Calculated properties

formula	symmetry	case	expt.	functional	remark	result
Cu3PTe4	I-42m, no. 121	+2% biaxial strain in the (100) plane, other dimensions held	-	r2SCAN	-	mean distance to the nearest neighbour 2.575 Å; shortest distance from Te to its first shell of neighbours 2.565 Å; longest distance from Te to its first shell of neighbours 2.617 Å
SnPbO2	P4/nmm	-	-	LDA	-	volume 18.3 Å³/atom
RbCuTiN2	P-4m2, no. 115	-1.6% biaxial strain in the (110) plane	-	PET-OMat-S+D3(BJ) (machine-learned potential)	-	energy relative to the unstrained cell 5.047 meV/atom; mean in-plane stress, positive in tension -3.243 GPa
ordered Ge0.5Si0.5O2	Cmmm, no. 65	+2% uniaxial strain along [001]	-	HSE06@PBE	-	calculated smallest direct gap 4.681 eV
ordered W0.5Mo0.5N	P-3m1, no. 164	-4.5% uniaxial strain along [1-100]	-	LAK	-	density of states within about 0.2 eV of the Fermi level 0.444 states/eV per atom; mean Fermi velocity 7.308 10⁵ m/s
Ba2N	R-3m, no. 166	-	-	PBEsol	-	resistivity times mean free path, ρλ (in the basal plane) 22.57 10⁻¹⁶ Ω m²; resistivity times mean free path, ρλ (along c) 87.02 10⁻¹⁶ Ω m²
Au2AgCu	Fm-3m, no. 225	-	-	PBE	-	density of states within about 0.2 eV of the Fermi level 0.287 states/eV per atom; mean Fermi velocity 12.18 10⁵ m/s
W6CoPt	P4/mmm, no. 123	-	-	PBEsol	-	volume 14.9 Å³/atom
ScNbB4	P6/mmm, no. 191	-	-	PBEsol	-	lowest optical phonon at the zone centre (negative if imaginary) 248.9 cm⁻¹
4H-SiC	P63mc	started as P63mc (form 2)	formation enthalpy -66.6 kJ/mol, or -0.345 eV/atom (4H)	PBEsol	doubtful: it includes the strain energy of another functional's geometry	energy of formation -0.27 eV/atom
SnGe2Sb2Te6	R3m, no. 160	-	-	rev-vdW-DF2	-	volume 30.9 Å³/atom
La2FeAlO6	R-3, no. 148	+1.5% biaxial strain in the (0001) plane	-	SevenNet-l3i5 (machine-learned potential)	-	energy relative to the unstrained cell 5.550 meV/atom; mean in-plane stress, positive in tension 4.982 GPa
V2NbMoO8	Cmmm, no. 65	-	-	MS2	-	net moment 0.38 μB/atom
TiMoN2	P63/mmc	-2% biaxial strain in the (0001) plane	-	PBE	without LO-TO splitting	top optical phonon 613 cm-1
Na2Ni2O3F2	C2	-	-	r2SCAN	-	largest spin moment on one atom 1.840 μB
W2SiC	P4/mmm, no. 123	on the lattice of Ta2SiC	-	PBE	-	bulk modulus 180 GPa